DFT results

With GW (G₀W₀@PBEsol), we obtain for Cd1 Mg1 O2 [#129] a calculated smallest direct gap of 2.544 eV.

Calculations on Al1 Ga1 O6 Sc2 [#146] with SevenNet-0 (machine-learned potential) yield a bulk modulus of 178 GPa.

With DFT (PBEsol), we obtain for Ge1 Si3 Ti4 [#10] (-1.2% equibiaxial strain in (001)) a density of states within about 0.2 eV of the Fermi level of 0.537 states/eV per atom, an energy relative to the unstrained cell of 3.141 meV/atom and a mean in-plane stress, positive in tension of -2.267 GPa.

With DFT (PBEsol), we obtain for Cu2SeP [R-3m] a formation energy of 0.04 eV/atom.